First-principles data

With r²SCAN+U, we obtain for trirutile Fe2LiF6 [P42nm, tetragonal] (at 300 K) a frequency below which phonons contribute 50% of κ_L in 100 nm grains of 78 cm^-1 and a frequency below which phonons contribute 90% of κ_L in 100 nm grains of 183 cm^-1. Calculations on germanium with r²SCAN yield a 1D u_rms(Ge) at 0 K of 0.040 angstrom.